1. orthorhombic ordered Mg0.5Zn0.5O (space group Pmc2_1), Na substituting for Zn, ordered alloy: DD-RSH-CAM r_min(Na–O), charge state q = +1 2.11 Å, displacement of Na from the lattice site in charge state +1 0.12 Å, r_min(Na–O), charge state q = 0 2.14 Å, displacement of Na from the lattice site in charge state 0 0.14 Å, r_min(Na–O), charge state q = -1 2.19 Å, displacement of Na from the lattice site in charge state -1 0.02 Å